First-principles data

compound; system; theory; remark; Gibbs free energy rise ΔG (25 °C, between the two barrier-defining points of ωB97M-V) [kJ mol⁻¹]
aqueous-phase HF plus H3O⁺ step cleaving the Ge-Ge bond of GeH(GeH3)2-GeH3 (cluster representation of germanium); 3 further explicit waters, etchant at 1 mol/L, its parts already together, dissociative path; B3LYP-D4/C-PCM; "this method missed its lab check; ωB97M-V's barriers for Ge and SiGe are far above those from measured etch rates"; 173.3
HF cleavage of the Si-O bond of Si(CH2Cl)(CH3)2-OSiH3, a cluster model of a silylated oxide or low-k film, in water; 3 further explicit waters, etchant at 1 mol/L, associative path; B3LYP-D4/C-PCM; this method missed its lab check; 112.9
aqueous-phase OH⁻ attack cleaving the W–N linkage of the WO2(OH)-NHWO2OH cluster representing an oxidized tungsten nitride surface; 3 further explicit waters, etchant at 1 mol/L, hydrolysis; B3LYP-D4/C-PCM; "this method missed its lab check; the metal has fewer neighbors than in many solids, so may react far more easily than its film; the metal may hold too few waters; ωB97M-V's barriers on metals are below measured ones; forms with a further bridge, which can be much lower, were left out"; 5.8
breaking of the Si-N bond by HF2⁻(aq) in SiN_x modeled as the cluster Si(NH2)3-NH2; 4 further explicit waters, etchant at 1 mol/L, associative path; B3LYP-D4/C-PCM; "this method missed its lab check; ωB97M-V's Si-N barriers are far below those from measured etch rates"; 31.4
wet-etch step in which HF in water breaks the Ta-O bond of the Ta2O5 cluster model TaO(OH)2-OTaO(OH)2; 6 further explicit waters, etchant at 1 mol/L, a path on which the metal first binds the new group; B3LYP-D4/C-PCM; "this method missed its lab check; the metal has fewer neighbors than in many solids, so may react far more easily than its film; the metal may hold too few waters; ωB97M-V's barriers on metals are below measured ones; forms with a further bridge, which can be much lower, were left out"; 54.4
aqueous oxidation of the Ge-Ge bond of Ge(OGeH3)(GeH3)2-GeH3 (a cluster model of germanium under its native oxide) by HO2⁻; 3 further explicit waters, etchant at 1 mol/L, multistep oxidation; B3LYP-D4/C-PCM; "this method missed its lab check; ωB97M-V's barriers for Ge and SiGe are far above those from measured etch rates"; 69.1
neutral Mo–O bond hydrolysis in MoO2(OH)–OMoO2OH (MoO3 cluster model) in water; 3 further explicit waters, in pure water, hydrolysis; B3LYP-D4/C-PCM; "this method missed its lab check; the metal has fewer neighbors than in many solids, so may react far more easily than its film; the metal may hold too few waters; ωB97M-V's barriers on metals are below measured ones; forms with a further bridge, which can be much lower, were left out"; 20.5
Si-O bond breaking by H2PO4⁻(aq) in SiO2 modeled as a Si(OSiH3)2(OH)-OH cluster; 3 further explicit waters, etchant at 1 mol/L, associative path; B3LYP-D4/C-PCM; this method missed its lab check; 56.0
aqueous Ge–N bond cleavage by H2O in GeF3-NH2 (oxidized Ge nitride surface cluster); 3 further explicit waters, in pure water, associative path; B3LYP-D4/C-PCM; this method missed its lab check; 74.6